Calculated properties

Within HSE12s, AlC<sub>2</sub>Zr<sub>3</sub> MAX phase (P6<sub>3</sub>/mmc) is found to have a density of states within about 0.4 eV of the Fermi level of 0.223 states/eV per atom.
Within r2SCAN, MoNi<sub>3</sub>P<sub>3</sub>W<sub>2</sub> (Amm2) is found to have a density of states within about 0.4 eV of the Fermi level of 0.580 states/eV per atom and an energy of mixing from WNiP and MoNiP in the P-62m structure of -2.397 meV/atom.
Within LDA, v<sub>Ag</sub><sup>0</sup> in Ag<sub>2</sub>AlSc<sub>4</sub>Zn (R-3m) (32-atom simulation cell) is found to have a density of states within about 0.4 eV of the Fermi level of 1.012 states/eV per atom.
Cu<sub>Ag</sub> in B11 AgTi (1 in every 16 substituted) was studied in LDA, where its density of states within about 0.4 eV of the Fermi level equals 0.609 states/eV per atom.
Within MS1, Rh<sub>i</sub><sup>0</sup> in IrPtRhY<sub>3</sub>Zn<sub>3</sub> (P3) (27-atom simulation cell) is found to have a density of states within about 0.4 eV of the Fermi level of 0.495 states/eV per atom.
Within GFN1-xTB (tight binding), CGe<sub>7</sub>Si<sub>4</sub> (Cm) is found to have a density of states within about 0.4 eV of the Fermi level of 0.126 states/eV per atom.
Sn<sub>Ga</sub> in Cr<sub>4</sub>GaNb (F-43m) (1 in every 4 substituted) was studied in LDA, where its density of states within about 0.4 eV of the Fermi level equals 0.668 states/eV per atom.
Within HSE06, Au<sub>Ir</sub> in Ir<sub>2</sub>RuSi<sub>2</sub> (P-3m1) (1 in every 12 substituted) is found to have a density of states within about 0.4 eV of the Fermi level of 0.276 states/eV per atom.
V<sub>Pd</sub><sup>0</sup> in AuLa<sub>5</sub>Pd<sub>2</sub> (I4/mcm) (32-atom simulation cell) was studied in r2SCAN+SOC, where its density of states within about 0.4 eV of the Fermi level equals 1.090 states/eV per atom.
Ti substituting for Zr in CaZrP2 (R-3m) (1 in 7) was studied in HSE06, where its density of states within about 0.4 eV of the Fermi level equals 0.098 states/eV per atom.
V<sub>Ge</sub><sup>0</sup> (9-fold site) in Ge<sub>3</sub>Sc<sub>5</sub> (Fmmm) (32-atom simulation cell) was studied in PBEsol, where its density of states within about 0.4 eV of the Fermi level equals 1.142 states/eV per atom.
Within PBEsol+D3(BJ), CaSb<sub>3</sub> (C2/m) is found to have a density of states within about 0.4 eV of the Fermi level of 0.236 states/eV per atom.